crystal  functional  remark  result
gas-phase reaction CrO2Et2 → CrO2Et + Et  CCSD(T)//PBE0-D3(BJ)  a large T1 diagnostic  bond dissociation enthalpy (BDE) at 298 K 198.7 kJ/mol
gas-phase reaction Y(NH2)3 → Y(NH2)2 + NH2  PBE0-D3(BJ)  not checked against measurements  bond dissociation enthalpy (BDE) at 298 K 391.8 kJ/mol; entropy change of the reaction at 298 K and 1 bar 164 J/(mol K)